First-principles data

[vdW-DF3-opt1] In5Al2Sb7 in Cm, #8, B substitutional on Al (BAl) (site 1 of 2), 1 in 6 (remark: doubtful: it includes the strain energy of another functional's geometry): substitutional energy = 2.34 eV
[HSEsol] L12 YbTl3 (111) surface, 5.4 Å film (remark: 4f levels left out): theoretical band gap Eg = 0.00 eV
[PET-OMat-S (machine-learned potential)] La2Pd2Si3Ge in Amm2: transverse elastic wave velocity in the polycrystal = 2.655 km s⁻¹, Debye temperature from elastic wave velocities = 324.0 K
[r2SCAN] Pt2Al, thin (100)-oriented layer, about 11 Å thick: work function Φ = 4.67 eV
[DD-r²SCANH] Ag2MnSnBr6 in R-3, #148: total magnetic moment per atom = 0.50 Bohr magnetons per atom
[HSE06+D3(BJ)] HfTiTe4 in P-3m1, #164, I substitutional on Te (ITe) (site 2 of 4), 1 in 24: near-Fermi-level density of states (DOS, window half-width ≈ 0.4 eV) = 0.314 states/eV per atom
[PET-OMat-S (machine-learned potential)] Cs4CrSe4 in I-42m, #121: mean atomic volume = 42.3 Å³/atom
[vdW-DF-C09] Zn2Mo3O8 in P6_3mc, #186 (remark: doubtful: it includes the strain energy of another functional's geometry): formation energy = -1.98 eV/atom
[HSE06] Mo2Al2B7C in Fmm2, close pair (remark: doubtful: it includes the strain energy of another functional's geometry): pairwise interaction energy ΔE_int (positive = repulsive) = 0.586 eV
[HSE06] Fe2Pt3Ni4 in C2/m, #12: near-Fermi-level density of states (DOS, window half-width ≈ 0.4 eV) = 0.350 states/eV per atom, near-EF spin polarization = -39.02 %, largest local magnetic moment (spin contribution) = 3.587 μB
[vdW-DF3-opt1] AlB2-type tantalum diboride: near-Fermi-level density of states (DOS, window half-width ≈ 0.4 eV) = 0.315 states/eV per atom
[r2SCAN] copper germanium sulfide in Imm2, #44, Pb substitutional on Ge (PbGe), 1 in 5: near-Fermi-level density of states (DOS, window half-width ≈ 0.4 eV) = 0.277 states/eV per atom
[HSE06+D3(BJ)] SnSSe in P3m1, neutral Se-on-S antisite (site 3 of 4), 36-atom cell, from the pure elements (remark: doubtful: it includes the strain energy of another functional's geometry): E_form = 0.13 eV
[r²SCAN+D3(BJ)-ATM+SOC] Pt5Sn2 in P4/mmm, #123, Bi substitutional on Sn (BiSn) (12-fold site), 25% Bi: near-Fermi-level density of states (DOS, window half-width ≈ 0.4 eV) = 0.359 states/eV per atom
[PBEsol] FeCo4 in P-3m1, Ru substituting for Fe, 25% Ru (remark: doubtful: the cells may be in different spin or electronic states, so their differences needn't come from the stated change): near-Fermi-level density of states (DOS, window half-width ≈ 0.4 eV) = 1.241 states/eV per atom, near-EF spin polarization = -18.39 %, total magnetization of the cell = 28.21 μB, largest local magnetic moment (spin contribution) = 2.278 μB
[HSE06] MnPd2Ga, thin (100)-oriented layer, about 8 Å thick ({110} on the underlying tetragonal axes), with Al for the outermost Ga: largest local magnetic moment (spin contribution) = 4.599 μB
[HSE06] KAlC2O6 in R-3, #148, neutral interstitial O (O_i), 40-atom cell: theoretical widest band gap in the vicinity of the Fermi level = 6.454 eV, theoretical occupied-unoccupied gap = 6.454 eV
[optB88-vdW] Ta8Pt in I4/mmm, (100) surface, 19.2 Å film: theoretical band gap Eg = 0.00 eV
[r2SCAN] La8SbP3Te4 in R-3m, #166, neutral P vacancy (VP), 32-atom cell: near-Fermi-level density of states (DOS, window half-width ≈ 0.4 eV) = 0.493 states/eV per atom
[PBEsol] Ti2Co2NiSi4 in P-3m1, (11-20) surface, 5.7 Å film: surface energy = 2.00 J m⁻²
[PBEsol] Mg5Au4Ge in P4/mmm, (110) surface, 9.2 Å film: surface energy = 0.93 J m⁻²
[HSE06+D3(BJ)] Ni3GaTe2 in P6_3/mmc, #194 (remark: doubtful: it includes the strain energy of another functional's geometry): formation energy = -0.36 eV/atom
[LDA] Hf3S4SeTe in Cm, #8, two-dimensional crystal, 1 layer: IP = 5.34 eV
[LDA] niobium oxide dibromide in P-1, #2, two-dimensional crystal, 2 layers (remark: doubtful): directionally averaged hole effective mass (harmonic mean) = 6.512 m_e